Cd4TeSe3 [P-43m]
functional: PET-OMAD-S (machine-learned potential)
volume: 29.6 Å³ per atom